Calculated properties

At the r²SCAN+rVV10 level, In2Sn2O5 in P-3m1 shows a V/N of 14.4 Å3/atom.